Computed values

crystal & space group & functional & result \\
\hline
Sc5SiS4 & I4/m & r²SCAN & Drude plasma frequency 4.8 eV; RMS Fermi speed 0.62 ×10⁶ m/s; total density of states at EF (spin up + spin down) 0.41 per eV per atom; electron–phonon coupling constant λ 0.36; electron–phonon transport coupling constant λtr 0.46; energy below which phonons contribute 50% of the transport coupling constant λtr 22 meV \\
Ti6O & P-31m & r²SCAN & plasma frequency along the a axis 2.2 eV; ħω_p,c 3.2 eV \\